Computed values

Within harmonic transition-state theory on rev-vdW-DF2, CH₃OH(a) → CH₃O(a) + H(a) on Rh(211) precovered with 1.7 hexafluoroacetylacetonato ligands/nm² (1.78 nm² cell, hfac: hexafluoroacetylacetonate) (remark: this method missed its lab check on clean surfaces' barriers; the layer has a lower arrangement that the search missed; the search may have missed a lower arrangement of the layer) is found to have a lg(k_fwd/s⁻¹) at 200 °C of 4.3, a lg(k_fwd/s⁻¹) at 300 °C of 5.8, a lg(k_fwd/s⁻¹) at 400 °C of 7.0 and a log10 of the reverse rate constant in s⁻¹ at 300 °C, per site at unit coverages of 3.3. Si₂H₆(ads) → SiH₃SiH₂(ads) + H(ads) on Me-amd-precovered (2.5 nm⁻²) Ir(111) (1.61 nm² cell, Me-amd: N,N'-dimethylacetamidinate) was studied in harmonic transition-state theory on optB88-vdW//rev-vdW-DF2 (remark: the same calculation in rev-vdW-DF2 missed its lab check on clean surfaces' barriers; it may split as it lands; the saddle is mainly another motion than the bond's breaking; further bonds break past the saddle), where its lg(k_fwd/s⁻¹) at 200 °C equals 7.9, its lg(k_fwd/s⁻¹) at 300 °C equals 8.5 and its lg(k_fwd/s⁻¹) at 400 °C equals 8.9. the reaction Ru(EtCp)(dmpd)* → Ru(dmpd)* + (EtCp)* on Ru(10-15) precovered with 5.9 NH per nm² (1.69 nm² cell, dmpd: 2,4-dimethylpentadienyl) was studied in harmonic transition-state theory on optB88-vdW//rev-vdW-DF2 (remark: the same calculation in rev-vdW-DF2 missed its lab check on clean surfaces' barriers; the layer rearranges into a higher form than its reference, and a lower one may exist; the barrier may be far too high, as the path may not begin at the reactant's lowest pose; the saddle has no imaginary mode on a rigid slab; the search may have missed a lower arrangement of the layer; may be too fast, as any rise to the separated fragments isn't counted), where its lg(k_fwd/s⁻¹) at 200 °C equals 8.2, its lg(k_fwd/s⁻¹) at 300 °C equals 9.1 and its lg(k_fwd/s⁻¹) at 400 °C equals 9.7.